Calculated properties

Q: What does revTPSS give for Mn4HgPb (space group P-6m2)?
A: The DOS near EF (about ±0.2 eV) is 0.809 states/eV per atom, the degree of spin polarisation around EF is 13.12 % and the maximum local spin moment is 3.595 μ_B.

Task: estimate the PBEsol result for In3GaAl2Sb6 (space group Cm) (uniaxially strained by +2.4% along [100]).
Answer: ΔE vs. the undeformed cell 3.993 meV per atom and applied uniaxial stress (σ > 0 for tension) 1.684 GPa

Q: What does PET-MAD-S 1.6 (machine-learned potential) give for WTiGe2 (space group Pmm2)?
A: The G_Hill is 62.09 GPa, the Young's modulus E in the Hill approximation is 163.6 GPa, the νH is 0.317, the polycrystalline longitudinal sound velocity is 4.816 km s⁻¹, the polycrystalline transverse sound velocity is 2.493 km s⁻¹ and the θD from elastic constants is 332.1 K.

Task: estimate the r2SCAN result for NbRh (space group Pmma) (+3% shear strain between [010] and [100]).
Answer: DOS near EF (about ±0.2 eV) 0.944 states/eV per atom, average vF 4.176 10⁵ m/s, ΔE vs. the undeformed cell 2.422 meV per atom and shearing stress (τ) 1.676 GPa

Task: estimate the LDA result for LaNiAsO (space group P4/nmm) (at p = 4 GPa).
Answer: DOS near EF (about ±0.2 eV) 0.417 states/eV per atom

Q: What does PET-OMat-S (machine-learned potential) give for Ti2NbCo2Al3 (space group Pmm2) (uniaxially strained by -2.4% along [100])?
A: The V/N is 14.6 Å³ per atom.

Q: What does LDA give for Na2ZnGe (space group Cmcm) (remark: doubtful)?
A: The DOS near EF (about ±0.2 eV) is 0.088 states/eV per atom.

Task: estimate the PBE result for double perovskite Na2LiAlH6.
Answer: direction-averaged optical dielectric constant 3.638, isotropically averaged refractive index n(λ → ∞) 1.907 and Δn (ne − no) 0.000

Task: estimate the SevenNet-0 (machine-learned potential) result for BeCdO2 (space group P3m1).
Answer: V/N 11.4 Å³ per atom

Task: estimate the PBE result for SnGeO4 (space group Cmmm) (+1% uniaxial strain along [100]).
Answer: V/N 11.2 Å³ per atom

Task: estimate the PBE+D3(BJ) result for Zn2PBr (space group R3m).
Answer: ΔHf -0.41 eV per atom

Task: estimate the PBEsol result for Rh3PtNi2Al6 (space group P4mm) ((001) plane strained biaxially by -2.25%).
Answer: V/N 12.9 Å³ per atom

Q: What does r2SCAN give for Ge2Sb2S5 (space group Cm)?
A: The average S-site bond length (first coordination sphere) is 2.797 Å.

Q: What does PET-OMat-S (machine-learned potential) give for CuPt-ordered InGaSb2 (space group R3m) (-2% uniaxial strain along [11-20])?
A: The lowest zone-centre optic mode frequency (negative when imaginary) is 30.35 1/cm.

Task: estimate the PBE result for Ge5SiN8 (space group F-43m).
Answer: V/N 10.0 Å³ per atom

Q: What does r2SCAN give for Pd3Nb2Se8 (space group Pbam)?
A: The unit cell dimension a is 11.00 Å, the cell length b is 15.38 Å, the lattice parameter c is 3.593 Å, the density is 6.210 g/cc, the average distance from each atom to its closest neighbor is 2.479 Å and the shortest Se–neighbor distance in the first coordination shell is 2.444 Å.

Task: estimate the PBE+D3(BJ) result for InCuF2Cl2 (space group P4mm).
Answer: calculated electronic band gap 0.00 eV

Task: estimate the revTPSS result for Fe2Ge (space group P63/mmc).
Answer: magnetization M 1.31 μ_B/atom

Task: estimate the r2SCAN result for Ba4Zr3SnO12 (space group P4/mmm).
Answer: V/N 14.7 Å³ per atom

Q: What does GW (G₀W₀@PBE) give for cubic perovskite caesium cadmium fluoride (space group Pm-3m)?
A: The calculated Eg (direct) is 7.389 eV.

Q: What does LDA give for Cs3AgO (space group P63/mmc) ((10-10) plane strained biaxially by -3%)?
A: The reciprocal of the direction-averaged inverse hole effective mass is 5.002 m₀, the ΔE vs. the undeformed cell is 6.906 meV per atom and the mean in-plane stress σ∥ (positive = tensile) is -1.117 GPa.

Q: What does GW (G₀W₀@PBE) give for tin monocarbide (space group P-6m2)?
A: The calculated electronic band gap is 0.72 eV.

Task: estimate the WC result for MnCoS2 (space group R-3m) (+2% uniaxial strain along [0001]).
Answer: magnetization M 1.10 μ_B/atom

Q: What does PBE give for Na2CoRuO4 (space group C2/m) ((100) plane strained biaxially by +0.8%)?
A: The maximum first-shell bond length around cobalt is 2.157 Å and the lattice strain perpendicular to the (100) planes is -0.580 %.

Task: estimate the PBEsol result for Zr3TaC4 (space group Pm-3m).
Answer: ΔHf -0.88 eV per atom

In the lab, Ca2SnO4 (Pbam) shows a band gap of 5.05 eV.
Q: What does HSE06@PBE give for Ca2SnO4 (space group Pbam)?
A: The calculated Eg (direct) is 4.536 eV.

Q: What does PBE give for a two-dimensional (2D) nanosheet of ZrTaSe4 (in-plane εxx = εyy = +0.8%)?
A: The E_vac − EF is 4.93 eV.

Q: What does r2SCAN+D3(BJ)-ATM give for ZrTi3O8 (space group Cm) (+1.6% biaxial strain in the (100) plane)?
A: The ΔE vs. the undeformed cell is 5.170 meV per atom and the mean in-plane stress σ∥ (positive = tensile) is 4.048 GPa.

Task: estimate the PBE result for layered α-lithium aluminium oxide ((0001) plane strained biaxially by -2.4%).
Answer: lowest zone-centre optic mode frequency (negative when imaginary) 255.0 1/cm and direction-averaged optical dielectric constant 3.066

Q: What does MACE-MPA-0 (machine-learned potential) give for Zr4VCr2N7 (space group C2/m)?
A: The bulk elastic modulus is 212 GPa.

Q: What does LDA give for rock-salt RbBr (space group Fm-3m) (+1.5% biaxial strain in the (110) plane)?
A: The electron effective mass m* is 0.34 m₀.

Q: What does MACE-MPA-0 (machine-learned potential) give for In2GaAlO6 (space group R3) (uniaxially strained by -0.75% along [1-100])?
A: The ΔE vs. the undeformed cell is 0.464 meV per atom and the applied uniaxial stress (σ > 0 for tension) is -1.802 GPa.